Q: What does RPBE on r²SCAN+rVV10 geometries give for a wurtzite-structured Al₀.₆₇Sc₀.₃₃N(0001) thin film with ruthenium (0001) top and bottom electrodes shorted together (8 cation planes thick, ordered alloy with zigzag chains of the rarer cation, hcp Ru strained to fit the film, abrupt single-domain model, with 2/3 N added for each outermost cation at its top interface, at the bottom electrode) (remark: the same calculation in r2SCAN+rVV10 missed its lab check; includes any change in the interface's bonding)?
A: The n-type SBH difference between polarization states (away from minus toward the electrode) is -0.18 eV.

Q: What does r²SCAN+rVV10 give for a ferroelectric o-phase (Pca21) Hf₀.₅Zr₀.₅O₂ (001) layer between two grounded Mo (110) contacts (8 cation planes thick, ordered alloy, bcc Mo strained to fit the film, abrupt single-domain model, polarization counted from cubic fluorite, with Pt in place of the metal of the electrode's first plane at its top interface, at the top electrode) (remark: this method missed its lab check; an electrode reconstructed; includes any change in the interface's bonding)?
A: The n-type SBH difference between polarization states (away from minus toward the electrode) is -1.01 eV and the effective screening length λ_eff is -0.077 Å.

Q: What does PBEsol with a finer k-mesh on r²SCAN+rVV10 geometries give for a ferroelectric o-phase (Pca21) HfO₂ (111) layer between two grounded Ru (0001) contacts (6 cation planes thick, hcp Ru strained to fit the film, abrupt single-domain model, polarization counted from cubic fluorite, with 1 O added for each outermost cation at its top interface, at the top electrode) (remark: the same calculation in r2SCAN+rVV10 missed its lab check; includes any change in the interface's bonding)?
A: The n-type SBH difference between polarization states (away from minus toward the electrode) is -0.11 eV.

Q: What does spin-polarized r²SCAN+rVV10 on geometries relaxed without spin give for the Pt(111)/wz-Al₀.₆₇Sc₀.₃₃N(0001)/Pt(111) heterostructure under short-circuit conditions (8 cation planes thick, ordered alloy with zigzag chains of the rarer cation, fcc Pt strained to fit the film, abrupt single-domain model, with Sc in place of all the outermost cations at its top interface, at the bottom electrode) (remark: the same calculation in r2SCAN+rVV10 missed its lab check; includes any change in the interface's bonding)?
A: The n-type SBH difference between polarization states (away from minus toward the electrode) is -0.15 eV.

Q: What does LDA on r²SCAN+rVV10 geometries give for a shorted capacitor of wurtzite Al0.67Sc0.33N (0001) between Mo(110) electrodes (8 cation planes thick, ordered alloy with zigzag chains of the rarer cation, bcc Mo strained to fit the film, single domain, with In in place of all the outermost cations at its top interface, at the top electrode) (remark: the same calculation in r2SCAN+rVV10 missed its lab check; an interface reacted; includes any change in the interface's bonding)?
A: The n-type SBH difference between polarization states (away from minus toward the electrode) is 0.34 eV.

Q: What does RPBE on r²SCAN+rVV10 geometries give for a shorted capacitor of wurtzite Al0.67Sc0.33N (0001) on Pt(111) and under Zr-ended ZrN(111) (8 cation planes thick, ordered alloy with zigzag chains of the rarer cation, fcc Pt and rock-salt ZrN strained to fit the film, abrupt single-domain model, at the bottom electrode) (remark: the same calculation in r2SCAN+rVV10 missed its lab check; includes any change in the interface's bonding)?
A: The n-type SBH difference between polarization states (away from minus toward the electrode) is -0.55 eV.

Q: What does PBEsol on r²SCAN+rVV10 geometries give for a shorted capacitor of polar (Pca21) ZrO2 (001) between VO2-ended SrVO3(001) electrodes (8 cation planes thick, cubic perovskite SrVO3 strained to fit the film, abrupt single-domain model, polarization counted from cubic fluorite) (remark: the same calculation in r2SCAN+rVV10 missed its lab check; the electrode is strained by up to 6.3%; an electrode reconstructed; sensitive to spin; includes any change in the interface's bonding)?
A: The n-type SBH difference between polarization states (away from minus toward the electrode) is -1.36 eV.

Task: estimate the RPBE on r²SCAN+rVV10 geometries result for a shorted capacitor of polar (Pca21) Hf0.5Zr0.5O2 (001) between O-ended IrO2(100) electrodes (8 cation planes thick, ordered alloy, rutile IrO2 strained to fit the film, abrupt single-domain model, polarization counted from cubic fluorite, with 1/2 N added for each outermost cation at its top interface, at the top electrode) (remark: the same calculation in r2SCAN+rVV10 missed its lab check; an electrode reconstructed; includes any change in the interface's bonding).
Answer: n-type SBH difference between polarization states (away from minus toward the electrode) 0.20 eV

Q: What does TASK on r²SCAN+rVV10 geometries give for a ferroelectric o-phase (Pca21) Hf₀.₅Zr₀.₅O₂ (001) layer between two grounded W (110) contacts (8 cation planes thick, ordered alloy, bcc W strained to fit the film, abrupt single-domain model, polarization counted from cubic fluorite, with Al in place of all the outermost cations and 1/2 O removed for each outermost cation at its top interface, at the bottom electrode) (remark: the same calculation in r2SCAN+rVV10 missed its lab check; includes any change in the interface's bonding)?
A: The n-type SBH difference between polarization states (away from minus toward the electrode) is -0.59 eV.

Q: What does PBEsol on r²SCAN+rVV10 geometries give for a RuAl/Hf₀.₅Zr₀.₅O₂/RuAl capacitor (polar Pca2_1 (001) film, (110) electrodes, short-circuited) (8 cation planes thick, ordered alloy, CsCl-type RuAl strained to fit the film, abrupt single-domain model, polarization counted from cubic fluorite, with 1/2 F added for each outermost cation at its top interface, at the top electrode) (remark: the same calculation in r2SCAN+rVV10 missed its lab check; includes any change in the interface's bonding)?
A: The n-type SBH difference between polarization states (away from minus toward the electrode) is -0.56 eV.

Q: What does PBEsol on r²SCAN+rVV10 geometries give for a shorted capacitor of tetragonal (P4mm) PbZr0.5Ti0.5O3 (001) between Ru(0001) electrodes (11 cation planes thick, ending in (Zr,Ti)O2, ordered alloy, hcp Ru strained to fit the film, abrupt single-domain model) (remark: the same calculation in r2SCAN+rVV10 missed its lab check; includes any change in the interface's bonding)?
A: The n-type SBH difference between polarization states (away from minus toward the electrode) is 0.24 eV.

Q: What does PBEsol with a finer k-mesh on r²SCAN+rVV10 geometries give for ferroelectric t-PbTiO₃(001) (space group P4mm) between O-terminated IrO₂(110) electrodes in short circuit (11 cation planes thick, ending in TiO2, rutile IrO2 strained to fit the film, abrupt single-domain model) (remark: the same calculation in r2SCAN+rVV10 missed its lab check; an electrode reconstructed; a band edge is near the Fermi level in r2SCAN+rVV10, so carriers may spill into the film; includes any change in the interface's bonding)?
A: The n-type SBH difference between polarization states (away from minus toward the electrode) is 0.45 eV.

Task: estimate the RPBE on r²SCAN+rVV10 geometries result for a shorted capacitor of polar (Pca21) ZrO2 (111) between Re(0001) electrodes (6 cation planes thick, hcp Re strained to fit the film, abrupt single-domain model, polarization counted from cubic fluorite) (remark: the same calculation in r2SCAN+rVV10 missed its lab check; includes any change in the interface's bonding).
Answer: n-type SBH difference between polarization states (away from minus toward the electrode) 0.19 eV

Q: What does r²SCAN+rVV10 give for an MFM capacitor at 0 V (ferroelectric: Pca21 Hf₀.₅Zr₀.₅O₂ (111), both electrodes: Ir (111)) (6 cation planes thick, ordered alloy, fcc Ir strained to fit the film, abrupt single-domain model, polarization counted from cubic fluorite, with 1/2 F added for each outermost cation at its top interface, at the bottom electrode) (remark: this method missed its lab check; includes any change in the interface's bonding)?
A: The n-type SBH difference between polarization states (away from minus toward the electrode) is -0.12 eV and the effective screening length λ_eff is -0.015 Å.

Task: estimate the PBEsol with a finer k-mesh on r²SCAN+rVV10 geometries result for a zero-bias junction of w-Al₀.₆₇Sc₀.₃₃N(0001) with Ti-terminated TiN(111) on both sides (8 cation planes thick, ordered alloy with zigzag chains of the rarer cation, rock-salt TiN strained to fit the film, abrupt single-domain model, with Pt in place of the metal of the electrode's first plane at its top interface, at the bottom electrode) (remark: the same calculation in r2SCAN+rVV10 missed its lab check; the electrode is strained by up to 5.6%; an electrode reconstructed; includes any change in the interface's bonding).
Answer: n-type SBH difference between polarization states (away from minus toward the electrode) -0.91 eV

Q: What does LDA on r²SCAN+rVV10 geometries give for a ferroelectric o-phase (Pca21) ZrO₂ (111) layer between two grounded Ru (0001) contacts (6 cation planes thick, hcp Ru strained to fit the film, abrupt single-domain model, polarization counted from cubic fluorite, with 1/2 N added for each outermost cation at its top interface, at the bottom electrode) (remark: the same calculation in r2SCAN+rVV10 missed its lab check; includes any change in the interface's bonding)?
A: The n-type SBH difference between polarization states (away from minus toward the electrode) is -0.17 eV.

Task: estimate the r²SCAN+rVV10 result for a shorted FeCAP made of (001)-oriented Pca21 Hf₀.₅Zr₀.₅O₂ and (111)-oriented, titanium-terminated TiN electrodes (8 cation planes thick, ordered alloy, rock-salt TiN strained to fit the film, abrupt single-domain model, polarization counted from cubic fluorite, with Y in place of all the outermost cations and 1/2 O removed for each outermost cation at its top interface, at the top electrode) (remark: this method missed its lab check; includes any change in the interface's bonding).
Answer: n-type SBH difference between polarization states (away from minus toward the electrode) 1.33 eV and effective screening length λ_eff 0.137 Å

Q: What does RPBE on r²SCAN+rVV10 geometries give for a wurtzite-structured Ga₀.₆₇Sc₀.₃₃N(0001) thin film with rhenium (0001) top and bottom electrodes shorted together (film thickness 8 cation layers, ordered zigzag chains of the minor cation, hcp Re constrained to the film's in-plane lattice, one domain) (remark: the same calculation in r2SCAN+rVV10 missed its lab check; an interface reacted; includes any change in the interface's bonding)?
A: The n-type SBH difference between polarization states (away from minus toward the electrode) is -0.14 eV.

Task: estimate the PBEsol on r²SCAN+rVV10 geometries result for a tetragonal PbZr₀.₅Ti₀.₅O₃(001) thin film (space group P4mm) with rhodium (001) top and bottom electrodes shorted together (16 cation planes thick, ending in (Zr,Ti)O2 below and PbO above, ordered alloy, fcc Rh strained to fit the film, single domain, at the top electrode) (remark: the same calculation in r2SCAN+rVV10 missed its lab check; the electrode is strained by up to 6.0%; an interface reacted; includes any change in the interface's bonding).
Answer: n-type SBH difference between polarization states (away from minus toward the electrode) -0.02 eV

Q: What does PBEsol on r²SCAN+rVV10 geometries give for a shorted capacitor of polar (Pca21) Hf0.5Zr0.5O2 (111) between Pt(111) electrodes (6 cation planes thick, ordered alloy, fcc Pt strained to fit the film, abrupt single-domain model, polarization counted from cubic fluorite, with 1/2 O removed for each outermost cation at its top interface, at the bottom electrode) (remark: the same calculation in r2SCAN+rVV10 missed its lab check; an electrode reconstructed; includes any change in the interface's bonding)?
A: The n-type SBH difference between polarization states (away from minus toward the electrode) is 0.06 eV.

Task: estimate the LDA on r²SCAN+rVV10 geometries result for the Mo(111)/wz-Al₀.₈₆B₀.₁₄N(0001)/Mo(111) heterostructure under short-circuit conditions (t = 8 cation layers, ordered zigzag chains of minority cations, bcc Mo strained to film, monodomain, abrupt interfaces) (remark: the same calculation in r2SCAN+rVV10 missed its lab check; includes any change in the interface's bonding).
Answer: n-type SBH difference between polarization states (away from minus toward the electrode) 0.72 eV

Task: estimate the TASK on r²SCAN+rVV10 geometries result for a ferroelectric o-phase (Pca21) Hf₀.₅Zr₀.₅O₂ (001) layer between two grounded Pd (110) contacts (thickness = 8 cation planes, ordered alloy configuration, misfit strain applied to the fcc Pd electrodes, abrupt interfaces and a single domain assumed, polarization w.r.t. nonpolar cubic fluorite) (remark: the same calculation in r2SCAN+rVV10 missed its lab check; an electrode reconstructed; includes any change in the interface's bonding).
Answer: n-type SBH difference between polarization states (away from minus toward the electrode) -0.50 eV

Q: What does PBEsol on r²SCAN+rVV10 geometries give for a ferroelectric o-phase (Pca21) ZrO₂ (001) layer between two grounded Nb (110) contacts (single-domain ferroelectric 8 cation planes thick, misfit taken up by straining bcc Nb, abrupt interfaces, taking P = 0 for cubic fluorite) (remark: the same calculation in r2SCAN+rVV10 missed its lab check; includes any change in the interface's bonding)?
A: The n-type SBH difference between polarization states (away from minus toward the electrode) is 0.16 eV.

Q: What does PBEsol with a finer k-mesh on r²SCAN+rVV10 geometries give for a tetragonal PbZr₀.₅Ti₀.₅O₃(001) thin film (space group P4mm) with vanadium (001) top and bottom electrodes shorted together (16 cation planes thick, ending in (Zr,Ti)O2 below and PbO above, ordered alloy, bcc V strained to fit the film, single domain, at the top electrode) (remark: the same calculation in r2SCAN+rVV10 missed its lab check; the electrode is strained by up to 5.3%; a band edge is near the Fermi level in r2SCAN+rVV10, so carriers may spill into the film; an interface reacted; carriers spilled into the film in r2SCAN+rVV10, so barriers and fields reflect a pinned band edge, not the interface; includes any change in the interface's bonding)?
A: The n-type SBH difference between polarization states (away from minus toward the electrode) is 0.54 eV.

Q: What does RPBE on r²SCAN+rVV10 geometries give for a shorted capacitor of wurtzite Al0.86B0.14N (0001) between Ir(111) electrodes (8 cation planes thick, ordered alloy with zigzag chains of the rarer cation, fcc Ir strained to fit the film, abrupt single-domain model) (remark: the same calculation in r2SCAN+rVV10 missed its lab check; includes any change in the interface's bonding)?
A: The n-type SBH difference between polarization states (away from minus toward the electrode) is 0.62 eV.

Q: What does TASK on r²SCAN+rVV10 geometries give for a shorted FeCAP made of (001)-oriented Pca21 Hf₀.₅Zr₀.₅O₂ and (111)-oriented, tantalum-terminated TaN electrodes (8 cation planes thick, ordered alloy, rock-salt TaN strained to fit the film, abrupt single-domain model, polarization counted from cubic fluorite, with 1 O added for each outermost cation at its top interface, at the bottom electrode) (remark: the same calculation in r2SCAN+rVV10 missed its lab check; an electrode reconstructed; includes any change in the interface's bonding)?
A: The n-type SBH difference between polarization states (away from minus toward the electrode) is -0.84 eV.

Task: estimate the RPBE on r²SCAN+rVV10 geometries result for a shorted MIM structure with TiN(001) plates and a (001)-oriented P4mm PbZr₀.₅Ti₀.₅O₃ insulator (16 cation planes thick, ending in (Zr,Ti)O2 below and PbO above, ordered alloy, rock-salt TiN strained to fit the film, abrupt single-domain model, at the bottom electrode) (remark: the same calculation in r2SCAN+rVV10 missed its lab check; the electrode is strained by up to 5.5%; sensitive to spin; a band edge may be pinned at the Fermi level; carriers spilled into the film in r2SCAN+rVV10, so barriers and fields reflect a pinned band edge, not the interface; electrons in the film probably pin an interface's barrier; includes any change in the interface's bonding).
Answer: n-type SBH difference between polarization states (away from minus toward the electrode) 0.55 eV

Q: What does r²SCAN+rVV10 give for a shorted ZrO₂-based FeCAP (Pca21 phase, (001) orientation) with CoSi₂(001) electrodes terminated by cobalt (8 cation layers thick, fluorite-type CoSi₂ strained to match the film, abrupt interfaces, single domain, polarization relative to cubic fluorite) (remark: this method missed its lab check; includes any change in the interface's bonding)?
A: The n-type SBH difference between polarization states (away from minus toward the electrode) is -1.52 eV and the effective screening length λ_eff is -0.091 Å.

Q: What does RPBE on r²SCAN+rVV10 geometries give for a shorted capacitor of wurtzite Ga0.67Sc0.33N (0001) between Zr-ended ZrN(111) electrodes (8 cation planes thick, ordered alloy with zigzag chains of the rarer cation, rock-salt ZrN strained to fit the film, single domain) (remark: the same calculation in r2SCAN+rVV10 missed its lab check; an interface reacted; carriers spilled into the film in r2SCAN+rVV10, so barriers and fields reflect a pinned band edge, not the interface; includes any change in the interface's bonding)?
A: The n-type SBH difference between polarization states (away from minus toward the electrode) is -1.23 eV.

Q: What does PBEsol with a finer k-mesh on r²SCAN+rVV10 geometries give for a ferroelectric o-phase (Pca21) Hf₀.₅Zr₀.₅O₂ (111) layer between two grounded Ru (0001) contacts (6 cation planes thick, ordered alloy, hcp Ru strained to fit the film, abrupt single-domain model, polarization counted from cubic fluorite, with Zr in place of all the outermost cations at its top interface, at the top electrode) (remark: the same calculation in r2SCAN+rVV10 missed its lab check; includes any change in the interface's bonding)?
A: The n-type SBH difference between polarization states (away from minus toward the electrode) is -0.25 eV.

Q: What does LDA on r²SCAN+rVV10 geometries give for a shorted capacitor of polar (Pca21) Hf0.5Zr0.5O2 (001) between ZrN(110) electrodes (8 cation planes thick, ordered alloy, rock-salt ZrN strained to fit the film, abrupt single-domain model, polarization counted from cubic fluorite) (remark: the same calculation in r2SCAN+rVV10 missed its lab check; the electrode is strained by up to 6.4%; an electrode reconstructed; includes any change in the interface's bonding)?
A: The n-type SBH difference between polarization states (away from minus toward the electrode) is 0.22 eV.

Q: What does PBEsol on r²SCAN+rVV10 geometries give for a shorted capacitor of wurtzite Al0.67Sc0.33N (0001) on Mo(110) and under Ru(0001) (8 cation planes thick, ordered alloy with zigzag chains of the rarer cation, bcc Mo and hcp Ru strained to fit the film, abrupt single-domain model, at the top electrode) (remark: the same calculation in r2SCAN+rVV10 missed its lab check; includes any change in the interface's bonding)?
A: The n-type SBH difference between polarization states (away from minus toward the electrode) is -0.07 eV.